DFT results

Crystal & Theory & Calculated E_gap [eV] \\
\hline
anti-Ruddlesden–Popper Bi2Ca4O & DFT-PBEsol & 0.7 \\